When a film of Ruddlesden-Popper Ca$_3$Ti$_2$O$_7$(100) on cubic Cu$_3$NbS$_4$(100) is calculated with r²SCAN+rVV10, the minimum distance across the interface d$_{min}$ is 1.82 angstrom.
We ran r²SCAN+rVV10 on a film of bcc Na(110) on rhombohedral InGaZnO$_4$(11$\bar{2}$0) and found that its minimum distance across the interface d$_{min}$ is 2.20 angstrom and its interface dipole barrier is -0.96 eV.